DFT results

| Compound | Symmetry | System | Theory | Remark | Smallest-magnitude principal value of the ¹⁷O hyperfine tensor [MHz] | ¹⁷O A-tensor eigenvalue of intermediate magnitude [MHz] | ¹⁷O principal hyperfine coupling constant (largest in magnitude) [MHz] | Core contribution to the ¹⁷O Fermi contact term [MHz] |
|---|---|---|---|---|---|---|---|---|
| o-HfO2 | Pca2_1, No. 29 | Hf-site Ti next to a vacancy on the O sublattice (Ti_Hf–V_O), charge -2, spin 1, on the O site with 4 Hf at a mean 2.18 Å, about C1 symmetry, nucleus: O with 2 Hf at 2.04 Å and 1 Ti at 2.19 Å, 2.19 Å from the atom with the most spin | HSE06 | the electron may be partly the host's own | 1.97 | 2.58 | 3.33 | -0.05 |
| alpha-Al2O3 | R-3c | Ga on Al's site next to a vacancy of Al, charge 0, spin 3/2, about C1 symmetry, nucleus: O with 3 Al at 1.86 to 1.93 Å, 3.28 Å from the atom with the most spin | HSE06 | a state with opposed spins is lower; the ground state is unsure | 24.3 | 24.4 | -96.9 | 33.8 |
| HfSiO4 | I4_1/amd, No. 141 | Si-site P next to a vacancy on the O sublattice (P_Si–V_O), charge 0, spin 1/2, about Cs symmetry, nucleus: O with 1 P at 1.64 Å and 2 Hf at 2.14 to 2.24 Å, 4.3 Å from the atom with the most spin, mean of 2 alike | HSE06 | this charge is never the stable one | -31.3 | -31.7 | -45.5 | 2.96 |
| MgO | - | Mg-site Sc next to a vacancy on the O sublattice (Sc_Mg–V_O), charge 0, spin 1/2, about C2v symmetry, nucleus: O with 6 Mg at 2.09 to 2.13 Å, 3.61 Å from the atom with the most spin, mean of 4 alike | HSE06 | - | -9.15 | -9.26 | -12.9 | 0.66 |
| monoclinic ZrO2 | P2_1/c, No. 14 | Zr-site Cr (Cr_Zr), charge 0, spin 1, about C1 symmetry, nucleus: O with 3 Zr at 2.06 to 2.15 Å, 2.8 Å from the atom with the most spin | HSE06 | - | -1.22 | -1.46 | -4.59 | 0.43 |
| cubic Y2O3 | Ia-3 | Sc on Y's site, charge +1, spin 1/2, on the Y site with 6 O at a mean 2.28 Å, about C1 symmetry, nucleus: O with 4 Y at 2.23 to 2.34 Å, 3.06 Å from the atom with the most spin | HSE06 | - | 1.54 | 1.59 | -9.19 | 2.90 |
| α-quartz SiO2 | - | O-site S next to an O self-interstitial (S_O–O_i), charge -1, spin 1/2, about C1 symmetry, nucleus: O with 2 Si at 1.60 to 1.64 Å, 3.03 Å from the atom with the most spin | HSE06 | this charge is never the stable one | -0.57 | -0.66 | -5.13 | 0.95 |